We ran GGA-PBEsol on Sc8CuC4 (P-1, triclinic) (remark: doubtful: it relaxed to a cell whose proportions differ from the given one's by over 8%) and found that its mean density of states in a window of roughly ±0.4 eV centred on EF is 0.803 states/eV per atom.

We ran r2SCAN+D4 on a neutral I vacancy in a sheet of CdI2 (36-atom cell) and found that its work function is 3.68 eV.